With DFT-r2SCAN, we obtain for Ti₄FeRh₅ (#123) a magnetization M of 0.34 μB per atom.